Computed values

## monoclinic ZrO2, F_O–F_O, charge +1, spin 1/2, on the O site with 3 Zr at a mean 2.09 Å and the O site with 3 Zr at a mean 2.09 Å, about C1 symmetry, nucleus: F with 3 Zr at 2.20 to 2.29 Å and 1 O at 2.49 Å, part of the defect, 2.21 Å from the atom with the most spin
PBEsol on HSE06 geometries results
remark: in a test radical the isotropic part was over 25% off the all-electron value
isotropic ¹⁹F hyperfine coupling a: -3.56 MHz
axial ¹⁹F hyperfine coupling b (A∥ = a + 2b): 7.69 MHz